| Formula | Case | Functional | Remark | E<sub>a</sub> from an Arrhenius fit of the defect diffusivity over 100–400 °C, charge state +2 [eV] |
|---|---|---|---|---|
| an O vacancy in amorphous InGaZnO4 of low density (4.75 g/cm³) | mean over samples | DD-PBE0 + transition-state theory with r²SCAN prefactors | a learned potential made the glass; not checked against measurements | 1.69 |